Simulation summary

| Formula | Space group | System | Method | Remark | Result |
|---|---|---|---|---|---|
| supported Mn_2 cluster on 1L HfS2 (1T polytype) | - | without surface reaction | rev-vdW-DF2 | the same calculation in r2SCAN+rVV10 missed its lab check | energy change on going from the flat-lying to the heaped or upright form 0.84 eV |
| 3C-SiC | F-43m | silver replacing silicon (Ag_Si), N↑ − N↓ equivalent to 3 μB at q = 0 and 2 μB at q = -1 | HISS + one-dimensional multiphonon theory with HSE06 coupling | the spin is unsure; from an extrapolated curve; such values missed their lab check badly, and real capture can be far faster | direct NMP electron capture cross section, 300 K, charge state 0 5e-17 cm² |
| bare In0.5Ga0.5As (110) substrate | - | F atom (in F3S, which has no bond to the surface; bonded to S; F-S 1.58 Å) of reacted SF6 (split into F3S (with no bond to the surface), F (on In), F (on As) and F (on Ga)), adsorbed at an areal density of 0.69/nm² | r2SCAN on r2SCAN+rVV10 geometries | the alloy is an ordered stand-in; other products may be lower | ground-state Bader charge of F -0.66 e |
| tetragonal GeO2 | - | interstitial platinum (Pt_i) | DD-RSH-CAM | - | shortest Pt–O separation, defect charge +4 1.90 Å; shortest Pt–O separation, defect charge +3 1.91 Å; shortest Pt–O separation, defect charge +2 1.89 Å; shortest Pt–O separation, defect charge +1 1.93 Å; shortest Pt–O separation, defect charge 0 1.89 Å |
| CH3CH2OH* → CH3CHOH* + H* on Ru(0001) with 1.9 chd per nm² | - | 1.59 nm² cell, chd: 1,3-cyclohexadiene | harmonic transition-state theory on optB88-vdW//rev-vdW-DF2 | the same calculation in rev-vdW-DF2 missed its lab check on clean surfaces' barriers; any barrier to entering the layer is left out | log10 of the reactive sticking coefficient at 300 °C, neglecting site blocking by the layer -3.5 |
| polar Pca2_1 Hf0.5Zr0.5O2(001) slab between the N faces of two TiN(111) electrodes shorted together | - | 8 cation planes thick, ordered alloy, rock-salt TiN strained to fit the film, abrupt single-domain model, polarization counted from cubic fluorite, with 1/2 H added for each outermost cation at its top interface, polarized toward the top interface, planes counted from the interface that the polarization points away from | r2SCAN+rVV10 | not checked against measurements; an electrode reconstructed | LDOS at EF (cation plane 7) 0.0011 per eV per cation; LDOS at EF (cation plane 8) 0.019 per eV per cation |
| bare Ag(111) | - | ordered monolayer of the carboxylic acid C3H6O2 (R-COOH → RCOO* + ½ H2, R = ethyl) | optB88-vdW on rev-vdW-DF2 geometries | not checked against measurements; a small difference, which magnifies errors | reaction energy ΔEr per molecule inserted into the monolayer (from 3.97 to 4.63 molecules/nm², negative if downhill) -0.6 eV; reaction energy ΔEr per molecule inserted into the monolayer (from 4.63 to 5.56 molecules/nm², negative if downhill) -0.7 eV |
| the aqueous cleavage of the Si-Si bond of SiH2(OH)-SiH3 (a cluster model of silicon) by acid hydrolysis with H3O⁺ | - | 3 further explicit waters, etchant at 1 mol/L, direct path with no adduct | r2SCAN-D4/SMD//B3LYP-D4 | this method missed its lab check; the change with temperature is unreliable; probably too high, as the hydronium must stay beside the bond | log10 of the per-bond transition state theory rate in s⁻¹ at 80 °C in 1 M etchant -10.7; log10 of the per-bond transition state theory rate in s⁻¹ at 160 °C in 1 M etchant -8.2 |
| regular O atom near the interface of SiO2 on the polar faces of 4H-SiC | - | 2.5 Å into the amorphous SiO2 from interface 2, the C face, (000-1), of 4H-SiC against SiO2, total charge +1, reaction: H in a bond of the channel → H on the interface's O | r2SCAN + transition-state theory with a kT/h prefactor | one path at one site in one model; the bonds that change differ from those named; may include a change elsewhere in the stack; not checked against measurements | log10(kf/s⁻¹) with zero-point energy correction at 125 °C -5.4; log10(kf/s⁻¹) with zero-point energy correction at 400 °C 2.3; decadic logarithm of the ZPVE-corrected rate constant of the reverse reaction in s⁻¹ at 125 °C -7.8; decadic logarithm of the ZPVE-corrected rate constant of the reverse reaction in s⁻¹ at 400 °C 0.9 |
| fluorinated MgO(111), with 13.1 F per nm² | - | reaction Mg* + 2 F* + 2 Al(CH3)3(g) → Mg vacancy + Mg(CH3)2(g) + 2 AlF(CH3)2(g) at a top Mg atom (originally bonded to 3 O and 3 F), 1.22 nm^2 surface supercell | r2SCAN+rVV10 | this method missed its lab check on which materials etch | overall reaction energy, normalized per atom removed 7.08 eV |
| SiH3CH3 adsorbed on Si-terminated tetragonal MoSi2(112) precovered with 12.1 O per nm² | - | 1.24 nm² cell | r2SCAN+rVV10//rev-vdW-DF2 | the same calculation in rev-vdW-DF2 missed its lab check on clean surfaces; the surface itself rearranges; the layer has a lower arrangement that the search missed; may include a further rebuilding of the surface; it binds differently on the clean surface | ΔE_ads relative to the clean surface (positive = weaker adsorption) -0.33 eV |
| the second intermediate in the aqueous cleavage of the Si-O bond of Si(OH)3-OH by H3PO4 | - | no further explicit waters, etchant at 1 mol/L, associative path; at this point: adduct | B3LYP-D4/C-PCM | - | internuclear distance of the scissile Si–O bond to the leaving group 2.029 Å |